crystal & expt. & functional & remark & result \\
\hline
Ag(111) deposited on LaScO$_{3}$(001) & - & r2SCAN+rVV10 & this method failed a lab check: a work of adhesion's change between two substrates & work of interfacial separation per unit area 0.83 J/m2; work of adhesion (limited to the metal's work of cohesion) 0.83 J/m2; contact angle 109 ° \\
Fe(110) deposited on baddeleyite-structured ZrO$_{2}$(111) & Fe on ZrO2: work of adhesion = 1.37 J/m² (liquid metal, in Ar + H2, sessile drop contact angle) & r2SCAN+rVV10 & this method failed a lab check: a work of adhesion's change between two substrates & work of interfacial separation per unit area 1.71 J/m2; work of adhesion (limited to the metal's work of cohesion) 1.71 J/m2; contact angle 113 ° \\
zinc-blende AlSb(100)/rhombohedral NaLuS$_{2}$(10$\bar{1}$4) stack & - & r2SCAN+rVV10 & - & interface separation energy 0.50 J/m2; minimum distance across the interface d$_{min}$ 2.32 Å; interface dipole Δ 1.70 eV \\
hexagonal TaSi$_{2}$(0001)/rhombohedral Bi$_{2}$Se$_{3}$(0001) stack & - & r2SCAN+rVV10 & this method failed a lab check: work of separation & interface separation energy 0.83 J/m2 \\